Within LC-ωPBE, LiAg2Al3Te6 (P31m, trigonal) is found to have a mixing energy relative to AgAlTe2 and LiAlTe2 in the P3m1 structure of -0.438 meV/atom.